Calculated properties

Compound  Space group  Case  Functional  Surface energy σ [J m⁻²]
TiNbAs(0 0 1)  #62  -  r2SCAN meta-GGA  1.8
LiAl12  I4/mmm  (321) surface  r2SCAN meta-GGA  0.8